Within r2SCAN+rVV10, one Mn adatom on unsupported graphene with a tri-vacancy (at its adsorption site) is found to have a Q_B(Mn) of 1.30 e, a local magnetic moment on the Mn atom from Hirshfeld partitioning of 3.65 μB, a net spin magnetization of 3 μB and a distance of closest approach between Mn and C atoms of 1.87 Å.

A full inhibitor layer of benzoic acid (bound by PhCOOH + OH* → C7H5O2* + H2O) on amorphous Al₂O₃ surface bearing 7.2 OH groups per nm² (surface cell area 1.11 nm², 4.5 molecules nm⁻²) was studied in rev-vdW-DF2//r2SCAN+rVV10 (remark: r2SCAN+rVV10 missed its lab check on layers' densities and losses; one patch of a glass that a learned potential made; the slab has a lower form), where its mean energy of reaction per molecule equals -0.57 eV and its reaction energy for re-adsorption of the most weakly bound molecule equals -0.54 eV.

Within r2SCAN-D4//ωB97X-D3(BJ), the gas-phase dissociative ionization e⁻ + Al(OAc)2 → Al(OAc) + OAc⁺ (rearranged) + 2 e⁻ (remark: not checked against measurements) is found to have a thermochemical reaction threshold ΔE(0 K) of 11.90 eV.

Within r2SCAN with semicore states, an O atom (bonded to 1 Ga and 2 Zn at 1.84 to 1.95 Å) in a-InGaZnO (In:Ga:Zn = 1:2:1) (defect-free quenched configuration #1) (remark: such values missed their lab check; a learned potential made the glass) is found to have a ¹⁷O QCC (C_Q) of 5.72 MHz.

the dissociative (e,2e) reaction of gas-phase CH₃CHF₂ leading to neutral CH₃CHF and the F⁺ ion (parent molecule: 1,1-difluoroethane) was studied in PBE0-D3(BJ)//ωB97X-D3(BJ), where its thermochemical reaction threshold ΔE(0 K) equals 22.45 eV.

Within transition-state theory on r2SCAN+rVV10, HfCl4 adsorbed on a full inhibitor layer of butanal (bound by butanal → C4H8O*; 0.9 per nm²) on amorphous Si3N4 with 4.3 NH2 and 4.3 NH per nm² (1.16 nm² cell, gas at 10 Pa) (remark: not checked against measurements; one patch of a glass that a learned potential made; the slab has a lower form; with estimated vibrations) is found to have a log10 of the equilibrium site occupancy (fraction of sites) by the intact molecule at 250 °C, neglecting reactions of 0.0.

SiH2I2 adsorbed on a full inhibitor layer of butanethiol (bound by BuSH → C4H9S* + ½ H2; 6.1 per nm²), less one molecule per cell, on pristine Cu(111) (A = 1.48 nm² per cell) was studied in rev-vdW-DF2//r2SCAN+rVV10 (remark: not checked against measurements), where its non-dissociative adsorption energy (negative if bound) equals -0.67 eV.

Within PBE0-D3(BJ), the gas-phase reaction CH3C(CH2)OH → CH2CCH2 + H2O is found to have a modulus of the imaginary harmonic frequency of the transition structure of 1386 cm⁻¹, a r(C···H) of the scissile bond in the transition structure of 1.612 Å, a r(C···O) of the scissile bond in the transition structure of 1.664 Å and an oxygen-hydrogen distance in the activated complex (bond being formed) of 1.115 Å.

Within HSE06, a nearest-neighbor C_Si–Hᵢ pair in Si (charge 0, spin 1/2, about C3v symmetry, nucleus: Si with 4 Si at 2.35 to 2.37 Å, 3.86 Å from the atom with the most spin, mean of 6 alike) is found to have an integrated spin magnetization in the atom's Voronoi volume of 0.006 electrons, a spin-up minus spin-down s occupation in the atom's PAW sphere of 0.001 electrons and a spin-up minus spin-down p occupation in the atom's PAW sphere of 0.002 electrons.

the gas-to-solid reaction forming one NbSi₂(s) from NbCl₅(g) and 13/12 Si₃H₈(g), with 5/4 SiCl₄(g) and 13/3 H₂(g) as by-products was studied in rev-vdW-DF2 (remark: this method missed its lab check, putting depositions too far uphill), where its electronic energy change of the reaction, ΔE equals -2.62 eV, its reaction free energy at 200 °C with each gas at 1 bar equals -4.23 eV, its reaction free energy at 300 °C with each gas at 1 bar equals -4.53 eV and its reaction free energy at 400 °C with each gas at 1 bar equals -4.83 eV.

Within r2SCAN+rVV10, the reaction SiH2Cl2(g) → SiHCl2* + H* (dissociative adsorption; SiHCl2 goes to the Ge atom and H to the Si atom) at the two atoms of one dimer (bare Ge and bare Si) on clean Ge(001)-2×1 (2.56 nm² cell) (remark: this method missed its lab check on barriers) is found to have an activation energy from the adsorbed state of 0.47 eV, a relative energy of the transition state (zero = separated reactants) of -0.06 eV, an E_a,rev of 2.01 eV and an energetic span δE, max(E_j − E_i) with state j after state i of 0.47 eV.

The reaction O-H* + O-TiCl3* → (O)2TiCl2* + HCl (later ligand exchange; following O-H* + TiCl4 → O-TiCl3* + HCl; the grafted Ti is bonded to one O and one OH of the surface) on hydroxylated anatase TiO₂(001) (4.7 terminal OH nm⁻²) (A = 1.28 nm² per surface cell) was studied in r2SCAN+rVV10, where its ΔZPE‡ equals -0.15 eV and its ΔZPE of reaction (to separated products) equals -0.15 eV.

Within PBEsol on rescaled r2SCAN geometries, a substrate-free layer, 2.3 nm thick, parallel to the (111) plane of Al (No. 225) (10-layer slab) is found to have a N(E_F) of 0.389 states/(eV atom).

CCH2CH2C adsorbed on Ir(211) precovered with 3.7 O per nm² (1.09 nm² cell) was studied in rev-vdW-DF2, where its closest C(ads)–Ir(surf) contact equals 2.04 Å, its length of the longest C-C bond within the adsorbed species equals 1.58 Å and its r(C–H) within the adsorbate equals 1.10 Å.

The reaction Ru(EtCp)2 → C14H17Ru* + H* (by C-H scission; Ru(EtCp)2 = bis(ethylcyclopentadienyl)ruthenium) at a full inhibitor layer of aniline (bound by aniline + OH* → C6H6N* + H2O; 4.2 per nm²) on Cu2O(100) with 5.6 bridging OH per nm² (a model of copper's native oxide) (1.43 nm² cell, gas at 10 Pa) was studied in transition-state theory on optB88-vdW//r2SCAN+rVV10 (remark: not checked against measurements; a surface atom is drawn up, over an unknown barrier; from a constrained structure, not a true saddle; the final products' energy is unknown; with estimated vibrations), where its log10 of the net rate per site in s⁻¹ at 150 °C, ignoring competing reactions equals -32.2, its log10 of the net rate per site in s⁻¹ at 250 °C, ignoring competing reactions equals -26.1 and its log10 of the net rate per site in s⁻¹ at 350 °C, ignoring competing reactions equals -21.9.

Zr2Zn (I4/mmm) was studied in rev-vdW-DF2 (remark: has imaginary modes), where its average volume per atom equals 20 A^3/atom.

Within RPBE//rev-vdW-DF2, CH₃C* → CH₃* + C* on Al/Rh-terminated RhAl(110) is found to have an E_a from the adsorbed reactant of 2.25 eV.

Within r2SCAN-D4//ωB97X-D3(BJ), gaseous Sn(NHMe)4 (name: tetrakis(methylamido)tin) (remark: not checked against measurements) is found to have an ionisation energy (vertical) of 7.30 eV, a first adiabatic ionization energy of 7.27 eV, an adiabatic electron affinity (AEA) of 0.39 eV and an E(neutral) − E(anion) at the anion's equilibrium geometry of 1.42 eV.

A Ga atom (bonded to 4 O; 2.38 Å from the defect) at interstitial H (charge +1; as a hydroxyl; nearest metals Ga at 2.4 Å, In at 2.5 Å, Ga at 2.5 Å, Zn at 2.6 Å and Ga at 2.9 Å) in amorphous In-Ga-Zn oxide (In:Ga:Zn = 2:2:1) was studied in r2SCAN (remark: such values missed their lab check; a learned potential made the glass), where its ⁷¹Ga C_Q equals -11.1 MHz and its electric field gradient asymmetry parameter equals 0.48.

Within r2SCAN, an O atom (neighbours Ga at 1.98 Å (which has 4 O), Ga at 2.09 Å (4 O), In at 2.14 Å (6 O), In at 2.28 Å (5 O); 2.52 Å from the defect) at an O vacancy holding two H (charge 0; as two H on metals; the missing O was bonded to 1 In and 3 Ga; nearest metals Ga at 2.1 Å, Ga at 2.1 Å, In at 2.3 Å, Ga at 2.8 Å and In at 3.5 Å) in amorphous In-Ga oxide (In:Ga = 1:5) (remark: such values missed their lab check; a learned potential made the glass) is found to have a ¹⁷O QCC (C_Q) of -2.07 MHz and an electric field gradient asymmetry parameter of 0.73.

Within HSE06 (partly with r2SCAN force constants) + T-matrix and Boltzmann transport, an As_In center in bixbyite In₂O₃ (No. 206) (indium site of S₆ point symmetry, charge q = +2, scattering from mobile carriers omitted, [defect] = 1 × 10²⁶ m⁻³) (remark: the same calculation in r2SCAN missed its lab check on dopants that give free carriers; the defect's scattering is probably a little low) is found to have a κ_ph at T = 200 K of 19.3 W/mK, a κ_ph at T = 400 K of 8.73 W/mK and a κ_ph at T = 600 K of 5.95 W/mK.

The reaction O-H* + Hf(NMe2)4 → O-Hf(NMe2)3* + HNMe2 (Hf(NMe2)4 = tetrakis(dimethylamido)hafnium) at a full inhibitor layer of butylphosphonic acid (bound by BuPO3H2 + OH* → PC4H10O3* + H2O; 3.4 per nm²), less one molecule per cell, on amorphous SiO2 with 4.1 OH per nm² (1.45 nm² cell) was studied in rev-vdW-DF2//r2SCAN+rVV10 (remark: not checked against measurements; a higher saddle may lie on the way; an unconfirmed saddle; one patch of a glass that a learned potential made; the slab has a lower form), where its ΔE_TS (vs. separated reactants) equals -0.69 eV and its activation barrier from the adsorbed state equals 0.55 eV.

Within PBEsol on r2SCAN+rVV10 geometries, Y in place of Hf at the head-to-tail 90° domain wall on (011) in polar orthorhombic (Pca21) HfO2 (a twin that exchanges b and c, by the operation (a,c,b), charge -1, defect at (0.5, 0.5, 0) of the non-polar parent's cell, one defect per 74 Å² of wall, wall moving with oxygen staying in its cation tetrahedron) (remark: not checked against measurements; the periodic cell distorts the wall's potential step; the wall slides freely from some places; uncorrected for its images' field, which can attract the wall) is found to have an E_a for domain-wall motion past the defect (overall, easy direction) of 0.167 eV and a highest overall energy barrier for domain-wall motion past the defect in the harder direction of 0.189 eV.

Within r2SCAN+rVV10, antipolar orthorhombic (Pbca) HfO2 with Al on 6.25% of the cation sites and F on 3.12% of the anion sites (stress-free, one quasi-random Hf30Al2O62F2 cell) is found to have an Al effective coordination number of 5.8, an average bond length l_av of Al of 1.958 Å, a Hf effective coordination number of 6.8, an average bond length l_av of Hf of 2.129 Å, an O effective coordination number of 3.4 and an average bond length l_av of O of 2.117 Å.